Computed values

formula & symmetry & system & method & direction-averaged hole mass m_h (harmonic mean) [m_e] \\
\hline
LiNa2S3 & Amm2 & - & SCAN & 0.926 \\
FS3ScSr2 & I4mm & under 3 GPa pressure & PBE & 0.535 \\
HgS3SeZn3 & P3m1 & - & optB88-vdW & 0.369 \\
CuPt-ordered InGaP2 & R3m & +1.5% biaxial strain in the (0001) plane & GLLB-SC & 0.214 \\